Simulation summary

r²SCAN+rVV10 gives a free-standing (100) film of 6 cation layers cut from rutile (P42/mnm) SnO2 (2×1 cell, with 1 × (O added as a peroxide) on each face per 30 Å² cell) (remark: not checked against measurements) a mean surface M–(μ_2-O) bond distance of 1.98 Å, an avg. Bader charge of surface O (CN = 2) of -1.15 e, a mean surface M–(μ_3-O) bond distance of 2.08 Å, an avg. Bader charge of surface O (CN = 3) of -1.27 e, a mean bond length of peroxide O bound to 1 cation (at the surface) of 2.02 Å and a mean Bader charge of peroxide O bound to 1 cation (at the surface) of -0.58 e.